First-principles data

When Rb$_{2}$Se$_{3}$ (rubidium selenide) (Cmc2$_{1}$, #36) is calculated with HSE06, the calculated least direct gap is 1.67 eV.